First-principles data

| formula | symmetry | case | method | remark | result |
|---|---|---|---|---|---|
| barium chlorate | Fdd2 | - | r2SCAN | without LO-TO splitting | top zone-centre optical mode 1031 cm-1 |
| Ge(PO4)F | Pnma | T = 300 K | r2SCAN | - | κ-weighted median phonon group velocity for transport along the most conductive direction 3.5 km/s; median relaxation time of heat-carrying phonons along the highest-κ direction 5.7 ps |
| Ca3Cu2Zn2As4 | P-3m1 | T = 300 K | r2SCAN | - | upper cut-off frequency enclosing 50% of the integrated spectral thermal conductivity κ(ω) for 100 nm grains 71 cm-1; upper cut-off frequency enclosing 90% of the integrated spectral thermal conductivity κ(ω) for 100 nm grains 138 cm-1 |
| La2Te4SeS | Amm2 | - | r2SCAN+rVV10 | - | average on-site IFC (La) 98 N/m; average on-site IFC (Te) 81 N/m; average on-site IFC (Se) 91 N/m; average on-site IFC (S) 69 N/m |
| CuGa2AsTe2 | I-4m2 | T = 300 K | r2SCAN+rVV10 | - | 50% quantile of the κL-weighted phonon frequency distribution 43 cm-1; 90% quantile of the κL-weighted phonon frequency distribution 92 cm-1 |
| Cs2AgAuCl6 | I4/mmm | - | r2SCAN and r2SCAN+rVV10 | - | electronic contribution to the dielectric constant 8.82; phonon contribution to the static permittivity 2.90; RI 2.97; linear birefringence 1.406; reflectance R (hν < Eg) 0.246; electronic polarizability 49.1 Å³ per formula unit |
| α-silver antimony sulfide | C2/c | T = 300 K | r2SCAN | - | upper cut-off frequency enclosing 50% of the integrated spectral thermal conductivity κ(ω) for 100 nm grains 25 cm-1; upper cut-off frequency enclosing 90% of the integrated spectral thermal conductivity κ(ω) for 100 nm grains 104 cm-1 |
| ScTeS | Cmcm | - | r2SCAN | - | plasma frequency along the a axis 1.4 eV; ωp (E ∥ b) 1.5 eV; ħω_p,c 5.9 eV |
| half-Heusler HoNiBi | - | - | r2SCAN | - | vibrational free energy F_vib at T = 50 K 22 meV atom⁻¹; vibrational free energy F_vib at T = 100 K 17 meV atom⁻¹; vibrational free energy F_vib at T = 200 K -8 meV atom⁻¹; vibrational free energy F_vib at T = 298 K -44 meV atom⁻¹; vibrational free energy F_vib at T = 600 K -198 meV atom⁻¹; vibrational free energy F_vib at T = 1000 K -463 meV atom⁻¹ |
| FeScF6 | R-3 | - | HSE06 | - | electronic contribution to the dielectric constant 2.27; RI 1.51; linear birefringence 0.012; reflectance R (hν < Eg) 0.041; electronic polarizability 7.97 Å³ per formula unit |
| Ba2NbN3 | C2/c | - | r2SCAN | - | cell volume per atom 20.2 Å³/atom |
| SrMgP2O7 | P21/c | at 300 K | r2SCAN | - | 50% quantile of the κL-weighted phonon frequency distribution 62 cm-1; 90% quantile of the κL-weighted phonon frequency distribution 189 cm-1 |
| Cs2Ag2ZrTe4 | C222 | - | r2SCAN+rVV10 | - | root-mean-square displacement of Cs along one axis at 298 K 0.161 angstrom; root-mean-square displacement of Ag along one axis at 298 K 0.154 angstrom; root-mean-square displacement of Zr along one axis at 298 K 0.108 angstrom; root-mean-square displacement of Te along one axis at 298 K 0.132 angstrom |
| ordered Ba0.5Sr0.5ZrO3 | Cmmm | conduction-band electrons | r2SCAN + SOC | - | largest ratio of power factor to scattering time at room temperature with a thermopower of at least 100 μV/K in magnitude 8.2 ×10¹⁰ W/(m K² s); largest ratio of power factor to scattering time at 600 K with a thermopower of at least 100 μV/K in magnitude 30 ×10¹⁰ W/(m K² s) |
| Ra2ScO3F | I4mm | T = 600 K | r2SCAN | - | cubic-to-harmonic force ratio in percent at classical thermal displacements 21; 4ph percentage of the scattering rate of heat-carrying modes 16; percent of lattice heat conduction due to interband phonon tunneling 15 |
| SrLa2Ta2N6 | I4/mmm | T = 300 K | r2SCAN | - | Λ_median of heat-carrying phonons 14 nm; median velocity of the phonons responsible for heat conduction 2.8 km/s; thermal-conductivity-weighted median phonon lifetime 6.7 ps |